Simulation summary

With harmonic transition-state theory on rev-vdW-DF2, we obtain for the surface reaction HCHO_ads → CH₂_ads + O_ads on Ru(0001) with 2.9 × 10¹⁴ cm⁻² of preadsorbed CH₂CHCH₂ (surface cell area 1.02 nm²) (remark: this method missed its lab check on clean surfaces' barriers; any barrier to entering the layer is left out) a log10 of the reactive uptake coefficient at 300 °C, excluding site blocking by the layer of -0.1. Calculations on the surface reaction CH₃CH(CH₃)OH_ads → CH₃CH(CH₂)OH_ads + H_ads on Mo(110) with 2.7 × 10¹⁴ cm⁻² of preadsorbed CH₂CHCH₂ (surface cell area 1.12 nm²) with harmonic transition-state theory on rev-vdW-DF2 (remark: this method missed its lab check on clean surfaces' barriers; any barrier to entering the layer is left out; may be too fast, as any rise to the separated fragments isn't counted) yield a log10 of the reactive uptake coefficient at 300 °C, excluding site blocking by the layer of -6.4.